rev-vdW-DF2 gives the band of the antisymmetric Ru-C stretch of CH bonded to two C and two Ru (mixed with the antisymmetric Ru-C stretch of CH bonded to two C and Ru; one mode per cell) at the reacting site after the step RuCp2 → C10H9Ru* + H* (RuCp2 dissociates at a C-H bond of a ring) on clean Ru(0001) (A_cell = 1.0 nm²) (remark: not checked against measurements; the product may have lower forms) an IR intensity per cell with the field normal to the surface of 0.1 km/mol.
LAK on r²SCAN geometries gives InN (P63mc) with Si on 2.78% of the In sites (8.9×10²⁰ cm⁻³) (periodic array of neutral dopants, at the undoped r2SCAN lattice, no spin-orbit coupling) (remark: not checked against measurements) a doping-induced valence band edge shift (aligned at the host cores) of -0.026 eV, a retained spectral weight at the valence band maximum (VBM) of 89 %, a Si character at the top of the valence band of 0.1 %, an energy shift of the bottom of the conduction band on doping, with the cores of the host atoms lined up of -0.056 eV, a retained spectral weight at the conduction band minimum (CBM) of 98 % and a percentage contribution of silicon to the conduction band minimum (CBM) of 0.9 %.